* LaPdSc2 in P4/mmm: r²SCAN electrons per atom (filled shells, La 5d) 2.7, band centre from the Fermi level (filled shells, La 5d) -1.01 eV, electrons per atom (filled shells, La 4f) 0.1, band centre from the Fermi level (filled shells, La 4f) -0.56 eV, electrons per atom (filled shells, Sc 3d) 1.7, band centre from the Fermi level (filled shells, Sc 3d) -1.49 eV
* ordered In0.2Ga0.6Al0.2 in C2/m: r²SCAN electrons per atom (filled shells, In 5s) 1.2, band centre from the Fermi level (filled shells, In 5s) -4.77 eV, electrons per atom (filled shells, In 5p) 1.7, band centre from the Fermi level (filled shells, In 5p) -3.62 eV, electrons per atom (filled shells, Ga 4s) 1.2, band centre from the Fermi level (filled shells, Ga 4s) -5.63 eV
* In2Se3TeZn in P1: r²SCAN+rVV10 electrons per atom (filled shells, Zn 3d) 10, band centre from the valence band top (filled shells, Zn 3d) -6.65 eV, electrons per atom (filled shells, In 5s) 1.0, band centre from the valence band top (filled shells, In 5s) -6.04 eV, electrons per atom (filled shells, In 5p) 1.6, electrons per atom (filled shells, Te 5s) 1.8
* MnPt5Zn4 in P4/mmm: r²SCAN electrons per atom (filled shells, Mn 3d) 5.5, band centre from the Fermi level (filled shells, Mn 3d) -3.25 eV, electrons per atom (filled shells, Pt 5d) 9.3, band centre from the Fermi level (filled shells, Pt 5d) -3.40 eV, electrons per atom (filled shells, Zn 3d) 10, band centre from the Fermi level (filled shells, Zn 3d) -7.39 eV
* Li4RhH5 in I4/mmm: r²SCAN electrons per atom (filled shells, Rh 4d) 8.6, band centre from the Fermi level (filled shells, Rh 4d) -3.60 eV, electrons per atom (filled shells, H 1s) 1.4, band centre from the Fermi level (filled shells, H 1s) -6.17 eV
* BaDyFe2O5 in Pmma: r²SCAN+U electrons per atom (filled shells, O 2p) 5.1, band centre from the valence band top (filled shells, O 2p) -3.70 eV
* Sr5Pd2Au2 in Cmce: r²SCAN electrons per atom (filled shells, Pd 4d) 9.7, band centre from the Fermi level (filled shells, Pd 4d) -2.65 eV, electrons per atom (filled shells, Au 5d) 9.9, band centre from the Fermi level (filled shells, Au 5d) -4.75 eV
* AlIr2TiY in I-4m2: r²SCAN electrons per atom (filled shells, Y 4d) 1.9, band centre from the Fermi level (filled shells, Y 4d) -2.89 eV, electrons per atom (filled shells, Ti 3d) 2.8, band centre from the Fermi level (filled shells, Ti 3d) -2.46 eV, electrons per atom (filled shells, Ir 5d) 8.1, band centre from the Fermi level (filled shells, Ir 5d) -3.18 eV